DFT results

Task: estimate the r2SCAN meta-GGA result for Mo3S4 in P-1 (remark: metallic, and in good metals electrons carry most of the heat).
Answer: Pugh's ratio B/G 1.51, longitudinal wave velocity 6.25 km/s, shear wave velocity 3.71 km/s, mean sound speed 4.10 km/s, Debye temperature 482 K and theoretical minimum κ_L 1.2 W m⁻¹ K⁻¹